Calculated properties

| Compound | Space group | Theory | Shortest Cl nearest-neighbour distance [angstrom] | First-shell Cl bond distance (max.) [angstrom] |
|---|---|---|---|---|
| BaHfGe₂Cl | Cc | r2SCAN | 2.631 | 2.633 |
| As₄P₃Cl₃ | Pc | PBE+D3(BJ) | 2.245 | 2.349 |
| NiIrCl6 | C2 | PBE+D3(BJ) | 2.330 | 2.348 |